crystal, system, theory, remark, result
amorphous InGaZnO4 (cooled at 3 K/ps), "Ga atom (neighbours O at 1.90, 1.91, 1.95 and 2.04 Å; H at 1.58 Å; nearest metal Ga at 2.81 Å; 1.58 Å from the defect) at interstitial H (charge -1; as H on metal; nearest metals Ga at 1.6 Å, Zn at 2.0 Å, Zn at 2.4 Å, Ga at 3.1 Å and Zn at 3.1 Å)", r2SCAN, "such values missed their lab check; a learned potential made the glass; usually not the lowest form at this charge; the sign means little, as η is near 1", nuclear quadrupole coupling constant C_Q of ⁷¹Ga -26.9 MHz; EFG asymmetry parameter η 0.94
non-crystalline In-Ga oxide of metal composition In:Ga = 1:1, "Ga atom (bonded to 5 O at 1.88 to 2.09 Å) (the higher in coupling of 2 such), quenched sample no. 1, free of defects", r²SCAN with semicore states, such values missed their lab check; a learned potential made the glass, nuclear quadrupole coupling constant C_Q of ⁷¹Ga -8.0 MHz